{"formula": "an extra Cl atom in amorphous Ti35Si22N43", "case": "in one cell, at the highest saddle of the easiest endless path, with nearby atoms Ti 2.28, Si 2.48, Ti 2.53, N 2.55, N 2.60, Ti 2.63, Ti 2.68 Å away, without zero-point energy", "xc": "r²SCAN", "remark": "not checked against measurements; for H in metallic glasses such barriers are mostly above the measured ones; a learned potential made the glass", "energy barrier to permeation per permeating atom measured from gas-phase Cl2 [eV]": 1.99}
{"formula": "amorphous In-Zn oxide (In:Zn = 1:5)", "case": "O atom (bonded to 1 In and 3 Zn at 1.90 to 2.30 Å), defect-free, quenched sample 1", "xc": "LAK on r²SCAN geometries", "remark": "such values missed their lab check; a learned potential made the glass", "¹⁷O quadrupole coupling constant (C_Q) [MHz]": -1.92}
{"formula": "bare Ru(0001)", "case": "reaction [C3H7O]* + HfCl4 → Cl* + [C3H7O]HfCl3* at a full inhibitor layer of isopropanol (bound by iPrOH → C3H7O* + ½ H2; 3.8 per nm²), less one molecule per cell,, 1.57 nm² cell", "xc": "r²SCAN+rVV10", "remark": "not checked against measurements", "ΔEr for forming the adsorbed products from the non-interacting reactants [eV]": -3.23}
{"formula": "pristine (110) facet of W", "case": "ordered monolayer of the thiol C12H10S (R-SH → RS* + ½ H2, R = biphenyl-4-yl), packing density 4.72 molecules/nm², 2 per supercell", "xc": "rev-vdW-DF2", "remark": "not checked against measurements", "per-molecule reaction energy ΔEr (from the uncoated surface and gaseous reactant, ΔEr < 0 favorable) [eV]": -3.11, "grafting energy per unit area from the vapour onto the ungrafted surface (negative = favourable) [eV/nm²]": -14.6, "bare-substrate work function [eV]": 5.07}
{"formula": "the reaction cyclo[CH2CH2CH2CH2CH]* → cyclo[CH2CH2CH2CHCH]* + H* on Ir(211)", "xc": "RPBE//rev-vdW-DF2", "remark": "not checked against measurements", "surface reaction energy ΔE, each adsorbate in its own cell [eV]": -0.86}
{"formula": "InGaZnO4", "sg": "P2/m", "case": "Hf on In's site next to a vacancy of Zn, with its cations ordered, in its lowest form at each charge", "xc": "DD-r²SCAN", "remark": "not checked against measurements", "minimum principal component of the elastic dipole tensor, charge state -1, Fermi level at the valence band maximum (positive for expansion) [eV]": -6.6, "elastic dipole P_mid (intermediate eigenvalue, positive for outward expansion of the crystal), charge -1, EF = VBM [eV]": -0.4, "elastic dipole tensor, max. principal value (q = -1, EF at VBM, > 0 for expansion) [eV]": 2.3}
{"formula": "beta-Si3N4", "sg": "P63/m", "case": "N on Si's site, net spin 0 μB at charge -1 and 1 μB at charge -2", "xc": "HSE", "remark": "such values missed their lab check", "emission FWHM at 0 K for electron capture in charge state -1 [eV]": 0.65, "full width at half maximum of the emission band at 0 K for hole capture at charge -2 [eV]": 0.70}
{"formula": "gas-phase dissociative electron attachment e⁻ + Si(OMe)(OEt) → Si(OMe)⁻ + OEt", "xc": "ωB97M-V//ωB97X-D3(BJ)", "remark": "not checked against measurements; a structure keeps a stray imaginary mode", "thermodynamic energy threshold E_thr at 0 K [eV]": 4.41}